SevenNet-l3i5 (machine-learned potential) predicts that CoNiCuAl3 (space group Amm2) has a wavenumber of the lowest-lying optical phonon at the Brillouin zone centre (negative if imaginary) of 20.21 cm^-1.

PBE+D3(BJ) predicts that AgBr4Sb (space group P2/m, no. 10) has a wavenumber of the lowest-lying optical phonon at the Brillouin zone centre (negative if imaginary) of 32.69 cm^-1, an average high-frequency dielectric constant of 5.608 and a mean long-wavelength refractive index of 2.368.

MACE-MPA-0 (machine-learned potential) predicts that Ti2NbN3 (space group Immm) has a wavenumber of the lowest-lying optical phonon at the Brillouin zone centre (negative if imaginary) of 109.4 cm^-1.

DFT-PBEsol gives Al7Co (space group C2/m, no. 12) a wavenumber of the lowest-lying optical phonon at the Brillouin zone centre (negative if imaginary) of 98.83 cm^-1.

MACE-MPA-0 (machine-learned potential) gives AlCuNi (space group I4mm, no. 107) a wavenumber of the lowest-lying optical phonon at the Brillouin zone centre (negative if imaginary) of 187.3 cm^-1.

DFT-PBEsol gives ordered Mg0.25Cd0.75S0.5Se0.5 (space group Cm, no. 8) a wavenumber of the lowest-lying optical phonon at the Brillouin zone centre (negative if imaginary) of 37.61 cm^-1.

MACE-MPA-0 (machine-learned potential) predicts that MgZn5O6 (space group C2) has a wavenumber of the lowest-lying optical phonon at the Brillouin zone centre (negative if imaginary) of 110.6 cm^-1.

DFT-PBEsol predicts that Lu4IrCuZn2 (space group R-3m) has a wavenumber of the lowest-lying optical phonon at the Brillouin zone centre (negative if imaginary) of 69.37 cm^-1.